Computed values

DFT (r2SCAN) predicts that the (10-10) surface plane of trigonal Ti10Si7 in P-31m (terminated by 2 Si, with 2 Ti beneath) has a Δz of surface Si (positive away from the slab center) of -0.02 Å.
r2SCAN with HSE06 band edges predicts that Sn on Te's site in alpha-TeO2 in P41212 (remark: further charges may be stable) has an ε(-/0) − Ev of 2.26 eV, an Ec − ε(-/0) of 1.90 eV, an ε(2-/-) − Ev of 2.34 eV and an Ec − ε(2-/-) of 1.81 eV.
r2SCAN+rVV10 with HSE06 band edges gives substitutional As on the S site (As_S) in monoclinic Ba2P2S6 (barium hexathiodiphosphate(IV)) in P21/c (reduced coordinates (0.31, 0.53, 0.25), position 4e) an ε(-/0) − Ev of 1.94 eV and an Ec − ε(-/0) of 2.36 eV.
DFT (r2SCAN) gives the (100) surface plane of monoclinic Na2Pr4O2Cl9 in P21/m (terminated by 4 Cl, with 2 Na beneath) a γ_surf of 0.14 J m⁻².
DFT (r2SCAN) predicts that the (010) surface of Ti3GeN in Cmcm (ending in Ge over 2 Ti) has a Δz of surface Ge (positive away from the slab center) of -0.07 Å.
r2SCAN with HSE06 band edges predicts that H in an interstitial position (H_i) in 4H-carborundum (in the growth limit that most favours this defect) has a defect formation energy with EF halfway between the VBM and CBM of 2.92 eV.
hybrid DFT (HSE06) predicts that the (001) surface of AgTa2F12 in P-1 (ending in F over F and TaF, from the bulk band edges) has an ionization energy of 10.80 eV.
r2SCAN with HSE06 band edges predicts that a missing O atom (v_O) in B-diniobium pentoxide (crystallographic site 8f, atomic coordinates (0.11, 0.45, 0.97)) (remark: further charges may be stable) has a number of unpaired electrons (q = +2) of 0.00 and a number of unpaired electrons (q = +1) of 1.
hybrid DFT (HSE06) gives the (001) surface of BaTb2S4 in Pnma (ending in S over BaS, from the bulk band edges) (remark: 4f levels left out) an electron affinity of 3.63 eV.
r2SCAN with HSE06 band edges gives substitutional Ru on the Ba site (Ru_Ba) in tetragonal barium metatitanate in P4mm (in the growth limit that most favours this defect) (remark: further charges may be stable; By its imaginary polar vibration the perfect crystal would distort at 0 K, and these numbers are for the undistorted form) a defect formation energy with EF halfway between the VBM and CBM of 1.96 eV.
r2SCAN+rVV10 with HSE06 band edges predicts that a Zn-on-Se antisite defect (Zn_Se) in rhombohedral ordered Mg0.5Zn0.5Se in R3m (3a (0, 0, 0.13)) has a number of unpaired electrons (q = +2) of 0.00, a number of unpaired electrons (q = +1) of 1, a number of unpaired electrons (q = 0) of 0.00 and a number of unpaired electrons (q = -1) of 1.
DFT (r2SCAN) predicts that Mn in dilute solid solution in tetragonal NbAs (niobium monoarsenide) in I41md (remark: it replaces Nb) has a ΔH_sol at saturation of 1.16 eV, a volume change of -0.2 Å³ per solute atom and a magnetic moment m of the solute of 3.6 μ_B.